Within r2SCAN meta-GGA, tetragonal ZnAlAsTe (P$\bar{4}$2$_1$m) is found to have a net spin moment of 0.00 μ_B/atom.